DFT results

Q: What does LAK on r2SCAN geometries give for an O atom (bonded to 1 In, 1 Ga and 1 Zn; to 1 In, 1 Ga and 2 Zn without the defect; 1.73 Å from the defect) at interstitial H (charge -1; as a hydroxyl; nearest metals Zn at 2.4 Å, Zn at 2.4 Å, Zn at 2.5 Å, Zn at 2.5 Å and Ga at 2.6 Å) in amorphous InGaZnO4 of low density (4.75 g/cm³) (remark: such values missed their lab check; a learned potential made the glass; it may ionize in a larger cell; metals trap two of the electrons, and in HSE06 such forms are almost never as stable as charge +1)?
A: The ¹⁷O QCC (C_Q) is -3.35 MHz.